Within transition-state theory on HSE06-D3(BJ)//r2SCAN+rVV10, the reaction Ru(tmm)(CO)3 → Ru(tmm)(CO)2* + CO (Ru(tmm)(CO)3 = tricarbonyl(trimethylenemethane)ruthenium) at a full inhibitor layer of 1,3-diisopropylimidazol-2-ylidene (bound by IiPr + H* → C9H17N2*; 0.7 per nm²) on methylated a-SiO₂ representing SiOCH, with surface densities of 2.8 nm⁻² for Si-CH₃ and 1.4 nm⁻² for OH (10 Pa gas pressure, 1.45 nm² cell) (remark: not checked against measurements; from a constrained structure, not a true saddle; one patch of a glass that a learned potential made; the slab may have a lower form; with estimated vibrations) is found to have a base-10 logarithm of the per-site net rate in s⁻¹ at 150 °C, assuming no competing reactions of -27.4, a base-10 logarithm of the per-site net rate in s⁻¹ at 250 °C, assuming no competing reactions of -22.3 and a base-10 logarithm of the per-site net rate in s⁻¹ at 350 °C, assuming no competing reactions of -18.8.
Within transition-state theory on ωB97M-V//r2SCAN+rVV10, the reaction O-[C3H9Si]* + InCp → O-In* + [C3H9Si]C5H5 (InCp = (cyclopentadienyl)indium) at a full inhibitor layer of (dimethylamino)trimethylsilane (bound by SiMe3(NMe2) + H* → SiC3H9* + C2H7N; 2.5 per nm²) on a-HfO₂ (6.7 OH/nm²) (10 Pa gas pressure, 1.19 nm² cell) (remark: not checked against measurements; a higher saddle may lie on the way; from a constrained structure, not a true saddle; one patch of a glass that a learned potential made; with estimated vibrations) is found to have a base-10 logarithm of the per-site net rate in s⁻¹ at 150 °C, assuming no competing reactions of -22.6, a base-10 logarithm of the per-site net rate in s⁻¹ at 250 °C, assuming no competing reactions of -18.3 and a base-10 logarithm of the per-site net rate in s⁻¹ at 350 °C, assuming no competing reactions of -15.2.
Within transition-state theory on r2SCAN+rVV10, the reaction CoCp(CO)2 → Co(CO)2* + C5H5* (CoCp(CO)2 = dicarbonyl(cyclopentadienyl)cobalt) at a full inhibitor layer of (dimethylamino)trimethylsilane (bound by SiMe3(NMe2) → SiC5H14N* + ½ H2; 2.0 per nm²), less one molecule per cell, on bare Co(0001) (1.47 nm² cell, gas at 10 Pa) (remark: not checked against measurements; from a constrained structure, not a true saddle; other bonds change too; the product can fall back, so it assumes a further step that takes 1 s; with estimated vibrations) is found to have a base-10 logarithm of the per-site net rate in s⁻¹ at 150 °C, assuming no competing reactions of -1.0, a base-10 logarithm of the per-site net rate in s⁻¹ at 250 °C, assuming no competing reactions of -0.7 and a base-10 logarithm of the per-site net rate in s⁻¹ at 350 °C, assuming no competing reactions of -0.5.
The reaction MoCl5 → MoCl4* + Cl* at a full inhibitor layer of butyltrihydroxysilane (bound by Si(nBu)(OH)3 → SiC4H11O3* + ½ H2; 5.2 per nm²), less one molecule per cell, on Mo(110) (clean surface) (10 Pa gas pressure, 1.54 nm² cell) was studied in transition-state theory on rev-vdW-DF2//r2SCAN+rVV10 (remark: not checked against measurements; each molecule is taken to wait as the bound ion; from a constrained structure, not a true saddle; the adsorbed precursor is ionized, so this holds only at about one per cell; the product can fall back, so it assumes a further step that takes 1 s; the reference layer relaxed to a lower form; the top is only an upper limit; the top may be a constrained point on the way into the layer; with estimated vibrations), where its base-10 logarithm of the per-site net rate in s⁻¹ at 250 °C, assuming no competing reactions equals -6.2, its base-10 logarithm of the per-site net rate in s⁻¹ at 400 °C, assuming no competing reactions equals -7.7 and its base-10 logarithm of the per-site net rate in s⁻¹ at 550 °C, assuming no competing reactions equals -8.9.
Within transition-state theory on rev-vdW-DF2//r2SCAN+rVV10, the reaction C6H15OSi* + H2 → C6H16OSi + H* at a full inhibitor layer of butyl(dimethylamino)dimethylsilane (bound by SiMe2(nBu)(NMe2) + H* → SiC6H15* + C2H7N; 2.7 per nm²) on a-Al₂O₃ (7.2 OH/nm²) (10 Pa gas pressure, 1.11 nm² cell) (remark: r2SCAN+rVV10 missed its lab check on layers' densities and losses; one patch of a glass that a learned potential made; the slab has a lower form) is found to have a base-10 logarithm of the per-site net rate in s⁻¹ at 150 °C, assuming no competing reactions of -19.5, a base-10 logarithm of the per-site net rate in s⁻¹ at 250 °C, assuming no competing reactions of -15.3, a base-10 logarithm of the per-site net rate in s⁻¹ at 350 °C, assuming no competing reactions of -12.5 and a base-10 logarithm of the per-site net rate in s⁻¹ at 450 °C, assuming no competing reactions of -10.4.
The reaction [C2H2N3]* + Ru(tmm)(CO)3 → [C2H2N3]Ru(tmm)(CO)2* + CO (Ru(tmm)(CO)3 = tricarbonyl(trimethylenemethane)ruthenium) at a full inhibitor layer of 1,2,4-triazole (bound by triazole → C2H2N3* + ½ H2; 5.4 per nm²) on bare Cu(111) (1.48 nm² cell, gas at 10 Pa) was studied in transition-state theory on optB88-vdW//r2SCAN+rVV10 (remark: not checked against measurements; an unconfirmed saddle; with estimated vibrations), where its base-10 logarithm of the per-site net rate in s⁻¹ at 150 °C, assuming no competing reactions equals -8.1, its base-10 logarithm of the per-site net rate in s⁻¹ at 250 °C, assuming no competing reactions equals -6.8 and its base-10 logarithm of the per-site net rate in s⁻¹ at 350 °C, assuming no competing reactions equals -5.8.
Within transition-state theory on optB88-vdW//r2SCAN+rVV10, the reaction [C4H10O3P]H* + HfCl4 → [C4H10O3P]HfCl3* + HCl at a full inhibitor layer of butylphosphonic acid (bound by BuPO3H2 → PC4H10O3* + ½ H2; 5.7 per nm²), less one molecule per cell, on Ru(0001) (clean surface) (10 Pa gas pressure, 1.57 nm² cell) (remark: not checked against measurements; a higher saddle may lie on the way; from a constrained structure, not a true saddle; the reference layer relaxed to a lower form; the top may be a constrained point on the way into the layer; with estimated vibrations) is found to have a base-10 logarithm of the per-site net rate in s⁻¹ at 150 °C, assuming no competing reactions of -11.5, a base-10 logarithm of the per-site net rate in s⁻¹ at 250 °C, assuming no competing reactions of -9.3 and a base-10 logarithm of the per-site net rate in s⁻¹ at 350 °C, assuming no competing reactions of -7.9.
The reaction N-H* + Ru(C6H6)(chd) → N-Ru(chd)(C6H6·H)* (Ru(C6H6)(chd) = (benzene)(1,3-cyclohexadiene)ruthenium) on β-Si₃N₄(0001) with 6.0 OH/nm² and 6.0 NH/nm² (10 Pa gas pressure, 1.50 nm² cell) was studied in transition-state theory on optB88-vdW//r2SCAN+rVV10 (remark: r2SCAN+rVV10 missed its lab check on sticking probabilities; a lower path may exist; a structure isn't fully relaxed; other bonds change too; the path runs on past a lower product; the product can fall back, so it assumes a further step that takes 1 s; the saddle may be that of another motion; the slab has a lower form; with estimated vibrations), where its base-10 logarithm of the per-site net rate in s⁻¹ at 150 °C, assuming no competing reactions equals -41.6, its base-10 logarithm of the per-site net rate in s⁻¹ at 250 °C, assuming no competing reactions equals -36.6, its base-10 logarithm of the per-site net rate in s⁻¹ at 350 °C, assuming no competing reactions equals -33.1 and its base-10 logarithm of the per-site net rate in s⁻¹ at 450 °C, assuming no competing reactions equals -30.6.
Within transition-state theory on r2SCAN+rVV10, the reaction [C4H9S]* + WOCl4 → Cl* + [C4H9S]WOCl3 at a full inhibitor layer of butanethiol (bound by BuSH → C4H9S* + ½ H2; 6.1 per nm²), less one molecule per cell, on W(110) (clean surface) (10 Pa gas pressure, 1.48 nm² cell) (remark: not checked against measurements; from a constrained structure, not a true saddle; the adsorbed precursor is ionized, so this holds only at about one per cell; the reference layer relaxed to a lower form; the top may be a constrained point on the way into the layer; with estimated vibrations) is found to have a base-10 logarithm of the per-site net rate in s⁻¹ at 250 °C, assuming no competing reactions of -7.8, a base-10 logarithm of the per-site net rate in s⁻¹ at 400 °C, assuming no competing reactions of -2.6 and a base-10 logarithm of the per-site net rate in s⁻¹ at 550 °C, assuming no competing reactions of -1.0.
Within transition-state theory on r2SCAN+rVV10, the reaction RuCpEt(CO)2 → RuC9H10O2* (in which its C bonds to the surface's N; RuCpEt(CO)2 = dicarbonyl(cyclopentadienyl)(ethyl)ruthenium) on pristine TiN(100) (10 Pa gas pressure, 1.16 nm² cell) (remark: this method missed its lab check on sticking probabilities; the product can fall back, so it assumes a further step that takes 1 s; the saddle may be that of another motion) is found to have a base-10 logarithm of the per-site net rate in s⁻¹ at 150 °C, assuming no competing reactions of -5.0, a base-10 logarithm of the per-site net rate in s⁻¹ at 250 °C, assuming no competing reactions of -4.2, a base-10 logarithm of the per-site net rate in s⁻¹ at 350 °C, assuming no competing reactions of -5.1 and a base-10 logarithm of the per-site net rate in s⁻¹ at 450 °C, assuming no competing reactions of -6.6.
The reaction Si-H* + MoCl5 → Si-Cl* + MoHCl4 on Si(100)-(2×1), with one NH2 and one H on each dimer, and every NH2 on the same side of the row (1.18 nm² cell, gas at 10 Pa) was studied in transition-state theory on optB88-vdW//r2SCAN+rVV10 (remark: r2SCAN+rVV10 missed its lab check on sticking probabilities; includes a rearrangement of the surface; the adsorbed molecule has a nearly broken bond; with estimated vibrations), where its base-10 logarithm of the per-site net rate in s⁻¹ at 150 °C, assuming no competing reactions equals 0.0, its base-10 logarithm of the per-site net rate in s⁻¹ at 250 °C, assuming no competing reactions equals 2.2, its base-10 logarithm of the per-site net rate in s⁻¹ at 350 °C, assuming no competing reactions equals 3.2 and its base-10 logarithm of the per-site net rate in s⁻¹ at 450 °C, assuming no competing reactions equals 2.7.
Within transition-state theory on r2SCAN+rVV10, the reaction O-H* + MoO2Cl2 → O-MoO2Cl* + HCl at a full inhibitor layer of pyridine (bound by pyridine → C5H4N* + H*; 2.0 per nm²) on amorphous MoO₃ slab with a surface OH density of 4.1 per nm², modeling the native oxide on molybdenum (10 Pa gas pressure, 1.46 nm² cell) (remark: not checked against measurements; a structure isn't fully relaxed; from a constrained structure, not a true saddle; its electronic state is in doubt; one patch of a glass that a learned potential made; with estimated vibrations) is found to have a base-10 logarithm of the per-site net rate in s⁻¹ at 250 °C, assuming no competing reactions of 3.4, a base-10 logarithm of the per-site net rate in s⁻¹ at 400 °C, assuming no competing reactions of 4.1 and a base-10 logarithm of the per-site net rate in s⁻¹ at 550 °C, assuming no competing reactions of 3.7.
The reaction MoO2Cl2 → MoO2Cl* + Cl* at a full inhibitor layer of aniline (bound by aniline + OH* → C6H6N* + H2O; 3.6 per nm²), less one molecule per cell, on wurtzite CoO(0001) with 5.7 bridging OH per nm² (a model of native cobalt oxide) (10 Pa gas pressure, 1.40 nm² cell) was studied in transition-state theory on optB88-vdW//r2SCAN+rVV10 (remark: not checked against measurements; from a constrained structure, not a true saddle; its electronic state is in doubt; other bonds change too; the constraint may raise the top; this method nearly closes the oxide's gap; with estimated vibrations), where its base-10 logarithm of the per-site net rate in s⁻¹ at 250 °C, assuming no competing reactions equals 4.2, its base-10 logarithm of the per-site net rate in s⁻¹ at 400 °C, assuming no competing reactions equals 4.2 and its base-10 logarithm of the per-site net rate in s⁻¹ at 550 °C, assuming no competing reactions equals 4.1.
The reaction N-H* + Hf(NMe2)4 → N-Hf(NMe2)3* + HNMe2 (Hf(NMe2)4 = tetrakis(dimethylamido)hafnium) at a full inhibitor layer of (dimethylamino)trimethylsilane (bound by SiMe3(NMe2) + H* → SiC3H9* + C2H7N; 2.5 per nm²) on NH₂/OH/NH-terminated amorphous Si₂N₂O (1.7, 3.4 and 3.4 groups/nm², respectively) (10 Pa gas pressure, 1.18 nm² cell) was studied in transition-state theory on r2SCAN+rVV10 (remark: not checked against measurements; its edge-sharing tetrahedra may be unusually reactive; one patch of a glass that a learned potential made; the slab has a lower form; with estimated vibrations), where its base-10 logarithm of the per-site net rate in s⁻¹ at 150 °C, assuming no competing reactions equals -27.3, its base-10 logarithm of the per-site net rate in s⁻¹ at 250 °C, assuming no competing reactions equals -23.9 and its base-10 logarithm of the per-site net rate in s⁻¹ at 350 °C, assuming no competing reactions equals -21.5.
Within transition-state theory on HSE06-D3(BJ)//r2SCAN+rVV10, the reaction O-H* + MoF6 → O-MoF5* + HF on rutile SnO₂(110) bearing 4.7 on-top (terminal) OH and 4.7 bridging OH per square nanometre (10 Pa gas pressure, 1.29 nm² cell) (remark: r2SCAN+rVV10 missed its lab check on sticking probabilities; a lower path may exist; a proton moves first, over the path's highest saddle; includes a surface proton's move; other bonds change too; sensitive to the slab's thickness) is found to have a base-10 logarithm of the per-site net rate in s⁻¹ at 150 °C, assuming no competing reactions of 3.9, a base-10 logarithm of the per-site net rate in s⁻¹ at 250 °C, assuming no competing reactions of 3.1, a base-10 logarithm of the per-site net rate in s⁻¹ at 350 °C, assuming no competing reactions of 2.5 and a base-10 logarithm of the per-site net rate in s⁻¹ at 450 °C, assuming no competing reactions of 2.1.
The reaction Mo(CO)2(NO)* + H2 → MoH(CO)2(NO)* + H* (with that H on an atom that held the fragment) on amorphous TiO2 with 4.1 OH per nm², carrying the product of O-H* + Mo(MeCp)(CO)2(NO) → O-Mo(CO)2(NO)* + MeCpH (10 Pa gas pressure, 1.46 nm² cell) was studied in transition-state theory on r2SCAN+rVV10 (remark: not checked against measurements; one patch of a glass that a learned potential made; the product can fall back, so it assumes a further step that takes 1 s; with estimated vibrations), where its base-10 logarithm of the per-site net rate in s⁻¹ at 150 °C, assuming no competing reactions equals -7.9, its base-10 logarithm of the per-site net rate in s⁻¹ at 250 °C, assuming no competing reactions equals -8.4, its base-10 logarithm of the per-site net rate in s⁻¹ at 350 °C, assuming no competing reactions equals -8.8 and its base-10 logarithm of the per-site net rate in s⁻¹ at 450 °C, assuming no competing reactions equals -9.0.
Within transition-state theory on HSE06-D3(BJ)//r2SCAN+rVV10, the reaction O-H* + Ru(PhEt)(Et-chd) → O-Ru(PhEt)(Et-chd·H)* (Ru(PhEt)(Et-chd) = (1-ethyl-1,4-cyclohexadiene)(ethylbenzene)ruthenium) on a-WO₃ surface (4.1 OH nm⁻²) representing the native oxide of tungsten (10 Pa gas pressure, 1.46 nm² cell) (remark: r2SCAN+rVV10 missed its lab check on sticking probabilities; a higher saddle may lie on the way; a lower path may exist; an electron probably moves on adsorption; an upper limit; crowded by its periodic images; its electronic state is in doubt; one patch of a glass that a learned potential made; the adsorbed molecule is an ion; the product can fall back, so it assumes a further step that takes 1 s; with estimated vibrations) is found to have a base-10 logarithm of the per-site net rate in s⁻¹ at 150 °C, assuming no competing reactions of -4.4, a base-10 logarithm of the per-site net rate in s⁻¹ at 250 °C, assuming no competing reactions of -3.9, a base-10 logarithm of the per-site net rate in s⁻¹ at 350 °C, assuming no competing reactions of -3.6 and a base-10 logarithm of the per-site net rate in s⁻¹ at 450 °C, assuming no competing reactions of -3.8.
The reaction [C2H6N]* + Ru(tmm)(CO)3 → [C2H6N]Ru(tmm)(CO)2* + CO (Ru(tmm)(CO)3 = tricarbonyl(trimethylenemethane)ruthenium) at a full inhibitor layer of bis(dimethylamino)dimethylsilane (bound by SiMe2(NMe2)2 → SiC4H12N* + C2H6N*; 1.3 per nm²) on clean C54-TiSi₂(001) surface (10 Pa gas pressure, 1.57 nm² cell) was studied in transition-state theory on rev-vdW-DF2//r2SCAN+rVV10 (remark: not checked against measurements; a higher saddle may lie on the way; from a constrained structure, not a true saddle; the constraint may raise the top; the slab has a lower form; the true top may be higher; with estimated vibrations), where its base-10 logarithm of the per-site net rate in s⁻¹ at 150 °C, assuming no competing reactions equals -34.2.
Within transition-state theory on r2SCAN+rVV10, the reaction Ru(tmm)(CO)3 → Ru(tmm)(CO)2* + CO* (Ru(tmm)(CO)3 = tricarbonyl(trimethylenemethane)ruthenium) at a full inhibitor layer of butanethiol (bound by BuSH → C4H9S* + H*; 2.5 per nm²) on bare TiC(100) (1.21 nm² cell, gas at 10 Pa) (remark: not checked against measurements; an unconfirmed saddle; the product can fall back, so it assumes a further step that takes 1 s; with estimated vibrations) is found to have a base-10 logarithm of the per-site net rate in s⁻¹ at 150 °C, assuming no competing reactions of -10.1, a base-10 logarithm of the per-site net rate in s⁻¹ at 250 °C, assuming no competing reactions of -11.1 and a base-10 logarithm of the per-site net rate in s⁻¹ at 350 °C, assuming no competing reactions of -11.7.